Simulation summary

| Compound | Case | Theory | Remark | Defect transition energy (+4/+3) measured upward from the top of the β-Ga2O3 valence band [eV] |
|---|---|---|---|---|
| oxygen-vacancy–nitrogen complex near the interface of a-Al2O3-capped β-Ga2O3(-201) | 0.7 Å into the a-Al2O3 from interface 2 | HSE06 hybrid DFT | one site in one model; a metastable level; the defect moves or rebonds away from this site; includes a wider rearrangement of the stack; an unsure charge correction; this method missed its lab check | 2.27 |